Computed values

| crystal | symmetry | theory | theoretical band gap [eV] |
|---|---|---|---|
| CoAl5(BO3)6 | P-3 | an optimally tuned hybrid | 5.96 |